Computed values

* Ag5Cu4 (space group R3), Au substituting for Ag (site 1 of 3), 20% Au: vdW-DF-C09 DOS near EF (about ±0.4 eV) 0.279 states/eV per atom
* monoclinic Sn3GeS4Se4 (space group No. 6), two-dimensional structure, 2-layer slab: rVV10 cleavage energy 0.4 J m-2